DFT results

## C₈H₄Cl₂S₈ (C2/m, #12)
r2SCAN+rVV10 results
lightness (L*): 39
CIELAB a* (+ red, − green): -1
b* (CIELAB color): -11
colour coordinate C* (CIELAB): 11

## U₂PS (R-3m, #166)
r²SCAN results
lightness (L*): 63
CIELAB a* (+ red, − green): 6
b* (CIELAB color): 3
colour coordinate C* (CIELAB): 7

## Sc2BiTe (Pbcm)
r2SCAN+rVV10 results
lightness (L*): 69
CIELAB a* (+ red, − green): -3
b* (CIELAB color): 3
colour coordinate C* (CIELAB): 4

## BiScS₂ (C2/c, #15)
r2SCAN+rVV10 results
lightness (L*): 69
CIELAB a* (+ red, − green): -5
b* (CIELAB color): 9
colour coordinate C* (CIELAB): 11

## Cr2Mn2Fe2GeSi (P-4m2)
r²SCAN results
lightness (L*): 81
CIELAB a* (+ red, − green): 1
b* (CIELAB color): 6
colour coordinate C* (CIELAB): 6

## CaPdCuP₂ (I-4m2, #119)
r²SCAN results
lightness (L*): 70
CIELAB a* (+ red, − green): 0.00
b* (CIELAB color): 3
colour coordinate C* (CIELAB): 3

## ScZr₄Se₈ (R-3m, #166)
r²SCAN results
lightness (L*): 68
CIELAB a* (+ red, − green): -13
b* (CIELAB color): 15
colour coordinate C* (CIELAB): 19

## SrTeSe₂ (Pm, #6)
r2SCAN+rVV10 results
lightness (L*): 67
CIELAB a* (+ red, − green): 0.00
b* (CIELAB color): -1
colour coordinate C* (CIELAB): 1